Simulation summary

| formula | case | functional | remark | quadrupole coupling C_Q of ¹⁷O [MHz] |
|---|---|---|---|---|
| a-InGaZnO4 obtained at a quenching rate of 270 K ps⁻¹ | O atom (bonded to 2 In, 1 Ga and 1 Zn at 2.02 to 2.15 Å), no defects, quench #3 | r²SCAN with semicore states | such values missed their lab check; a learned potential made the glass | -2.94 |